First-principles data

Task: estimate the r2SCAN meta-GGA result for InGaN2 (space group #122).
Answer: thermal expansion at 300 K (a) 3.8 ppm/K, thermal expansion at 300 K (b) 3.8 ppm/K and thermal expansion at 300 K (c) 4.2 ppm/K